crystal & symmetry & system & theory & remark & result \\
\hline
Zr$_2$ZnIn & Pmmm & (110)-oriented surface, 5.0 Å film & r2SCAN & - & density of states within about 0.2 eV of the Fermi level 1.119 states/eV per atom \\
SrIrZnSn & R3m & - & PBEsol & - & density of states within about 0.2 eV of the Fermi level 0.320 states/eV per atom; mean Fermi velocity 5.581 10⁵ m/s; shear modulus (Hill average) 28.59 GPa; Young's modulus (Hill average) 75.28 GPa; elastic constant C11 138.5 GPa; elastic constant C12 74.23 GPa \\
Au$_3$Ag$_2$In & Pmmn & (100)-oriented surface, 4.8 Å film & HISS & doubtful & density of states within about 0.2 eV of the Fermi level 0.329 states/eV per atom \\
ZrRhZnIn & F$\bar{4}$3m & (110)-oriented surface, 6.9 Å film & HSE06 & - & density of states within about 0.2 eV of the Fermi level 0.530 states/eV per atom \\